Computed values

formula; case; method; result
silicon (100) surface in the 2×1 reconstruction with one fluorine atom at each end of every dimer; etch step (*Si)2(*SiF)SiF + ClF(g) → (*Si)2SiF2 + *SiClF (ClF breaking the Si-Si dimer bond), simulation cell of 1.18 nm²; r2SCAN+rVV10; "Si-F distance at the transition state (a bond that the reaction forms) 4.53 Å; Si-Cl distance at the transition state (a bond that the reaction forms) 3.01 Å; F-Cl distance at the transition state (a bond that the reaction breaks) 1.66 Å; Si-Si distance at the transition state (a bond that the reaction breaks) 2.54 Å"
F-covered α-quartz SiO2(0001) at 9.7 F nm⁻²; "etch step (*O)SiF3 + F(g) → *O• + SiF4(g) (F• breaking the last Si-O back bond, from the Si side; once the site has reacted with 1 HF), surface area of 1.44 nm² per cell"; r2SCAN+rVV10; "Si-F distance at the transition state (a bond that the reaction forms) 2.01 Å; Si-O distance at the transition state (a bond that the reaction breaks) 1.62 Å; lower bound on the transition state's imaginary frequency 246 cm-1"